At the PBEsol level, magnesium atoms randomly occupying silicon lattice sites in orthorhombic NiSi (Pnma) (Si-site fraction 12%, overall site fraction 6.2/100) (remark: a cell changed shape, which a film might not allow) shows a r.m.s. atomic displacement √⟨u²⟩ relative to the lattice sites of 0.17 Å and a max. principal strain vs. ideal crystal of equal volume, any cell, ±2 % points of 4.0 %. According to PBEsol, titanium atoms randomly occupying ruthenium lattice sites in hexagonal Ru (P63/mmc) (12.0 defects per 100 lattice sites) has a r.m.s. atomic displacement √⟨u²⟩ relative to the lattice sites of 0.05 Å and a max. principal strain vs. ideal crystal of equal volume, any cell, ±2 % points of 0.4 %.